With MACE-MPA-0+D3(BJ) (machine-learned potential), we obtain for BiSSbTe₂ (P2/m) a G_VRH of 18.41 GPa, an E_VRH of 46.47 GPa, a maximum zone-centre vibrational frequency of the computational cell of 230.5 cm^-1, an energy relative to the composition-weighted average of Bi₂Te₂S and Sb₂Te₂S in their R3̄m forms of 1.053 meV atom⁻¹ and a ν_VRH of 0.262. With r²SCAN+SOC, we obtain for Rh5Sb3 (Cmmm) a near-Fermi-level density of states (DOS, window half-width ≈ 0.2 eV) of 0.847 states/eV per atom. Calculations on tetragonal PbTiO3 (P4mm) (+3% biaxial strain in the (100) plane, other dimensions held) with hybrid DFT (HSE06) yield a calculated lowest direct band-gap energy E_dir of 3.973 eV. Calculations on AlBr₆Cs₂Na (Fm3̄m) with r²SCAN+D3(BJ) yield a me* of 0.37 m0. Calculations on Cu₂LiSe₄V (P4̄2m) with mBEEF yield an average volume per atom of 24.2 Å³ per atom. With r²SCAN+D3(BJ)-ATM, we obtain for AgCaS₃Y (C2/m) (remark: doubtful) a direction-averaged hole mass mh (harmonic mean) of 0.485 m0. With optB88-vdW, we obtain for B₂MoTa (Amm2) a formation enthalpy of -0.64 eV/atom. Calculations on ordered Mg₀.₅Zn₀.₅S₀.₇₅Se₀.₂₅ (P3m1) with DFT (PBEsol) yield an average volume per atom of 21.7 Å³ per atom.